{"formula": "Hf2Ta4C5", "sg": "C2/m", "case": "N_C defect (next to 6 Hf), substitution level 1/15", "xc": "r2SCAN+rVV10", "average DOS within approximately ±0.4 eV of the Fermi level [states/eV per atom]": 0.281}
{"formula": "BaSrSeTe", "sg": "R3m", "case": "(11-20) surface, 11.6 Å film", "xc": "DFT-r2SCAN", "valence band maximum below the vacuum level [eV]": 4.10}